First-principles data

## Fe2Ni (space group P-3m1), (0001) surface, 12.1 Å film
DFT-LDA results
near-Fermi-level density of states (DOS, window half-width ≈ 0.2 eV): 1.282 states/eV per atom
spin polarization near the Fermi level: -66.63 %
maximum local spin moment: 3.037 Bohr magnetons

## BeMg2S2Se (space group P3m1, no. 156), neutral beryllium vacancy defect, relative to the pure elements, supercell of 24 atoms
revPBE results
remark: doubtful: it includes the strain energy of another functional's geometry
formation enthalpy: 3.73 eV